Computed values

Cu₂MnSiS₄ (I4̄2m) was studied in SCAN, where its magnetic moment per atom equals 0.62 μ_B/atom. A (010) slab of potassium tetrafluoromanganate(III) (P2₁/c) (3.8 Å film) was studied in BEEF-vdW, where its magnetic moment per atom equals 0.67 μ_B/atom. A film, in (111) orientation, of CmPd₃ (about 7 Å thick, with Pb for the outermost Cm) was studied in r²SCAN, where its magnetic moment per atom equals 0.58 μ_B/atom. UCuGa(101̄0) (P6₃/mmc) (11.9 Å film) was studied in PBEsol+SOC, where its magnetic moment per atom equals 0.74 μ_B/atom. RbCrSe₂(112̄0) (R3̄m) (3.8 Å film) was studied in PBEsol, where its magnetic moment per atom equals 0.75 μ_B/atom. A film, in (112̄0) orientation, of ditungsten carbide (about 10 Å thick, with V for the outermost W) was studied in r²SCAN, where its magnetic moment per atom equals 0.26 μ_B/atom. Ni₅AuIn₂ (I4/mmm) was studied in HSE06, where its magnetic moment per atom equals 0.39 μ_B/atom. Within HSE06, Gd2Bi2S3O3 (Cm) is found to have a magnetic moment per atom of 1.40 μ_B/atom. CdCoO₂ (P4/mmm) was studied in PBEsol, where its magnetic moment per atom equals 0.75 μ_B/atom. Within r²SCAN, the (111) surface of HoIn3 (Pm-3m) (5.3 Å film) is found to have a magnetic moment per atom of 0.88 μ_B/atom. Cs₄RuO₄(010) (C2/m) (6.6 Å film) was studied in PBEsol, where its magnetic moment per atom equals 0.22 μ_B/atom. YMnAu₄(110) (P4/mmm) (7.5 Å film) was studied in PBEsol, where its magnetic moment per atom equals 0.70 μ_B/atom. Pd₂NiAu(110) (P4/mmm) (5.9 Å film) was studied in PBEsol, where its magnetic moment per atom equals 0.37 μ_B/atom. Within r²SCAN, BaCuMnSe₃ (Cmcm) is found to have a magnetic moment per atom of 0.67 μ_B/atom. Within r²SCAN, NiAs-type cobalt monoantimonide(112̄0) (P6₃/mmc) (3.8 Å film) is found to have a magnetic moment per atom of 0.38 μ_B/atom. Within r²SCAN, the (11-20) surface of RbLiRhF6 (P312) (5.3 Å film) is found to have a magnetic moment per atom of 0.11 μ_B/atom.